DFT (r2SCAN) run on Ba2Zr5O9 (P4/mmm) finished: compression modulus = 163 GPa
DFT (r2SCAN) run on monoclinic Ta6S finished: total magnetic moment per atom = 0.00 μ_B/atom
r²SCAN+rVV10 run on AgPS (No. 82) finished: total magnetic moment per atom = 0.00 μ_B/atom
DFT (r2SCAN) run on AlSiS (No. 166), (0001)-oriented surface finished: surface energy per unit area = 0.03 J m-2
a search for hops corrected in HSE06 (with a learned potential, which alone relaxed some or all structures) run on Mg3(BO3)2 (Pnnm) finished: HSE06-calculated migration energy E_m for 3D diffusion of H_i = 1.005 eV
evGW0 run on Mg3ZnO4 (Cm) finished: computed band gap E_g = 5.76 eV
r²SCAN+rVV10 run on La5Ge3N (No. 62) finished: theoretical density = 6.51 g/cc, energy relative to competing phases = 22 meV per atom, cohesion energy = 5.33 eV atom⁻¹, electronic DOS g(E_F) = 0.13 per eV per atom
DFT (r2SCAN) run on CeCuGe (No. 194), (11-24)-oriented surface finished: work function Φ = 3.21 eV